First-principles data

| Compound | Space group | Method | B$_{0}$ [GPa] |
|---|---|---|---|
| In3GaAlP5 | Cm | PBEsol | 74 |
| Sc2GaAlN4 | I-4 | MACE-MPA-0 (machine-learned potential) | 138 |